* a-Al₂O₃ (7.2 OH/nm²), reaction [C4H4N]* + MoCl5 → Cl* + [C4H4N]MoCl4 at a full inhibitor layer of pyrrole (bound by pyrrole + OH* → C4H4N* + H2O; 2.7 per nm²), less one molecule per cell,, in-plane cell area 1.11 nm², pressure of the gas 10 Pa: transition-state theory on r2SCAN+rVV10 (remark: not checked against measurements; in the adsorbed product the ligand only bridges to the surface; one patch of a glass that a learned potential made; the slab has a lower form; with estimated vibrations) Ea for desorption of the gaseous product (Arrhenius, 400 °C) 0.98 eV, log10 of the prefactor of desorption of the gaseous product in s⁻¹ at 400 °C 18.5, log10 of the rate coefficient for desorption of the gaseous product in s⁻¹ at 400 °C 11.1
* the gas-phase dissociative electron attachment e⁻ + GaMe(OiPr) → GaMe + OiPr⁻: CCSD(T)//ωB97X-D3(BJ) (remark: not checked against measurements) 0 K thermochemical threshold energy 0.60 eV
* gaseous V(SH)2⁻, quintet, anion of: bis(sulfanyl)vanadium: PBE0-D3(BJ)//ωB97X-D3(BJ) (remark: the triplet is spin-contaminated, so the true gap may differ much) Eel(S = 1) − Eel(S = 2) 0.61 eV
* monoclinic ZrO₂, nearest-neighbor Oᵢ–Si_Zr pair, lowest-energy configuration for each charge state: HSE (remark: not checked against measurements) ε(0/-2) − Ev 2.43 eV, linear pressure coefficient of ε(0/-2) − E_VBM -8 meV/GPa, pressure coefficient of the (0/-2) transition level relative to the conduction band, as depth below the CBM 5 meV/GPa
* rutile SnO₂ in P4₂/mnm, Fᵢ defect: HSE F–O nearest-neighbour bond length for charge -1 2.31 Å
* gas-phase reaction Co(MeCp)(CO)2 → Co(CO)2 + MeCp: ωB97M-V//PBE0-D3(BJ) (remark: not checked against measurements; unsure, as CCSD(T) disagrees) bond dissociation enthalpy at 298 K 318.7 kJ/mol, ΔrG (298 K, 1 bar) 261 kJ/mol, ΔrG (500 K, 1 bar) 221 kJ/mol, ΔrG (700 K, 1 bar) 182 kJ/mol
* reaction Si2H6* → 2 SiH3* on Si-terminated hexagonal MoSi2(10-11): harmonic transition-state theory on r2SCAN+rVV10//rev-vdW-DF2 (remark: the same calculation in rev-vdW-DF2 missed its lab check on barriers; the saddle is mainly another motion than the bond's breaking) log10(kf/s⁻¹) at 200 °C 3.4, log10(kf/s⁻¹) at 300 °C 4.8, log10(kf/s⁻¹) at 400 °C 5.8, log10 of the reverse rate constant in s⁻¹ at 300 °C, per site at unit coverages -7.5, reactive sticking coefficient at 300 °C (log10) -7.1
* CH4 adsorbed on 4H-SiC(0001), with one OH on each top Si atom, coverage 1.02 per nm², intact: r2SCAN+rVV10 (remark: an idealized termination) net Bader charge of the adsorbate 0.00 e, ΔE_vac on adsorption -0.02 eV